First-principles data

monoclinic ZrO2 (P21/c), Ge on Zr's site next to Ta on Zr's site, charge -1 | r²SCAN | average partial charge from Bader analysis of 2 zirconium atoms 4.6 Å away from the defect center 2.66 e | average partial charge from Bader analysis of 2 zirconium atoms 5.2 Å away from the defect center 2.66 e | q_Bader(O) for one atom 5.6 Å from the defect center -1.36 e